LAK on r²SCAN geometries run on amorphous In₂O₃, O atom (bonded to 4 In at 2.13 to 2.35 Å), defect-free, quenched sample 5 (remark: such values missed their lab check; a learned potential made the glass) finished: quadrupole coupling C_Q of ¹⁷O = -1.24 MHz
LAK on r²SCAN geometries run on amorphous InGaZnO₄, O atom (bonded to 4 In; 3.67 Å from the defect) at an O vacancy with one H 4.1 Å away (charge -1; as H on metal; the missing O was bonded to 2 Ga and 1 Zn; the metals nearest to the vacant site are In at 2.0 Å, In at 2.1 Å, In at 2.4 Å, Ga at 2.8 Å and Ga at 3.5 Å) (remark: such values missed their lab check; a learned potential made the glass; it may ionize in a larger cell; metals trap two of the electrons, and in HSE06 such forms are almost never as stable as charge +1) finished: quadrupole coupling C_Q of ¹⁷O = -1.06 MHz
LAK on r²SCAN geometries run on amorphous ternary oxide containing gallium and zinc in a mole ratio of 2 to 1, O atom (bonded to 2 Ga and 1 Zn; 3.38 Å from the defect) at interstitial H (charge -1; as a hydroxyl; nearest metals Ga at 2.4 Å, Zn at 2.7 Å, Ga at 2.8 Å, Ga at 3.0 Å and Ga at 3.0 Å) (remark: such values missed their lab check; a learned potential made the glass; metals trap two of the electrons) finished: quadrupole coupling C_Q of ¹⁷O = 5.60 MHz
HSE06 on r²SCAN geometries run on amorphous multicomponent oxide with In, Ga and Zn cations in a mole ratio of 3:1:1, O atom (bonded to 2 In and 2 Ga; to 1 In and 3 Ga without the defect; 3.01 Å from the defect) at interstitial H (charge -1; as a hydroxyl; nearest metals Ga at 2.5 Å, In at 2.6 Å, In at 2.6 Å, Ga at 2.6 Å and In at 3.1 Å) (remark: such values missed their lab check; a learned potential made the glass; metals trap two of the electrons, and in HSE06 such forms are almost never as stable as charge +1) finished: quadrupole coupling C_Q of ¹⁷O = 1.78 MHz